{"compound": "magnesium boron nitride", "space_group": "P4/mmm", "system": "interstitial bromine (Br_i)", "method": "r²SCAN, against HSE06's band edges", "acceptor level above the VBM [eV]": 0.43, "deepest defect level measured from the nearest band edge [eV]": 0.43}